First-principles data

| compound | symmetry | system | method | remark | mean electron mass [electron masses] | measured |
|---|---|---|---|---|---|---|
| aluminum tantalate (AlTaO4) | C2/m | - | GGA-PBE | - | 1.19 | - |
| Ti3HfS8 | Cm | - | PBE+U | - | 0.94 | - |
| AlGa3In2P6 | P3m1 | - | GGA-PBEsol | - | 0.17 | - |
| manganese dioxide (MnO2) | P42nm | - | GGA-PBE | - | 1.36 | - |
| GaInAl3N5 | R3m | - | GGA-PBE | - | 0.36 | - |
| Si3CO8 | C2 | - | r²SCAN | - | 0.52 | - |
| antimony trichloride (SbCl3) | - | sheet | GLLB-SC | - | 0.82 | - |
| Pt3RbCsS4 | Cmcm | - | r²SCAN | - | 1.01 | - |
| Ti3ZrO8 | P-4m2 | 8 GPa | GFN1-xTB (tight binding) | - | 1.09 | - |
| CdBaSbF | P4/nmm | - | GGA-PBE | - | 0.18 | - |
| FeY2NaO6 | R-3 | +3% [0001] uniaxial strain, lateral dimensions fixed | PBEsol+U | doubtful | 2.18 | - |
| Al2InSc3N6 | Cm | -1.5% (001) biaxial strain | r2SCAN+D3(BJ) | - | 0.49 | - |
| TiSiC2 | P3m1 | +1.5% (0001) biaxial strain | r2SCAN+rVV10 | - | 0.29 | - |
| WMo3S6Se2 | Cm | +4.5% biaxial strain in the (100) plane | r2SCAN+D3(BJ) | doubtful: the gap is so narrow that the bands may be inverted | 0.57 | - |
| ZnY2O4 | R3m | (11-20) in-plane biaxial strain of -4.5%, no out-of-plane cell relaxation | GGA-PBE | - | 0.41 | - |
| Na5Cl4Br | I4/mmm | - | GGA-PBE | - | 0.38 | - |
| anatase titanium dioxide | - | +0.8% (100) biaxial strain | r²SCAN | - | 0.64 | unstrained TiO2 (anatase, I41/amd): electron mass = 1 m_e (smallest effective mass, slightly oxygen-deficient) |
| CsSbP2O8 | P-3 | uniaxial strain ε = -0.8% along [0001] | optB88-vdW | - | 1.13 | - |
| Nb2MnCoSb2 | R3m | - | r²SCAN | - | 0.31 | - |
| BiSb3Te6 | - | sheet, +2% biaxial strain in its plane | RPBE+D3 | - | 0.10 | - |
| In6P5As | P3m1 | - | GGA-PBEsol | doubtful: the gap is so narrow that the bands may be inverted | 0.03 | - |
| perovskite magnesium metagermanate | Pnma | -0.5% (001) biaxial strain | LAK | - | 0.40 | - |
| PbTiBa2O6 | Amm2 | +3.6% (100) biaxial strain | r²SCAN | - | 0.68 | - |
| SnGeSiS6 | Cc | -2% (001) biaxial strain | LAK | - | 0.65 | - |
| Ga2Al2AsP3 | Fmm2 | +2% uniaxial strain along [010] | GGA-PBE | - | 0.18 | - |
| GeSi3O8 | Cmmm | -1.6% (001) biaxial strain | DFT-LDA | - | 0.51 | - |
| Ba3ZrTi2O9 | Pmm2 | at 6 GPa | r2SCAN+rVV10 | doubtful: the result may have an error that comes from the set-up or the analysis | 1.00 | - |
| Sc2YLaO6 | P4/mmm | - | RPBE | - | 0.80 | - |
| zirconium titanate (ZrTiO4) | Pmma | uniaxial strain ε = -1.5% along [010] | GGA-PBEsol | - | 0.72 | - |
| Li4SiGeO6 | Cm | -1.2% uniaxial strain along [001] | GGA-PBEsol | - | 0.57 | - |
| AlBN2 | P3m1 | +1.5% (0001) biaxial strain | r²SCAN | - | 0.90 | - |
| Al3InO6 | R3 | - | DFT-LDA | - | 0.36 | - |